| crystal | space group | case | method | remark | E_vac − E_CBM [eV] |
|---|---|---|---|---|---|
| InAlS3 | Cm | sheet, 3 layers | r2SCAN+D3(BJ) | doubtful | 5.50 |
| chromium tantalate (CrTaO4) | I4_1md, No. 109 | (110) slab, 7.0 Å film | r2SCAN+rVV10 | - | 5.10 |
| Ge2SSe | - | 2D sheet | HSEsol | - | 3.10 |
| AlB2N3(010) slab | Cc, No. 9 | 4.0 Å film | r2SCAN | - | 2.97 |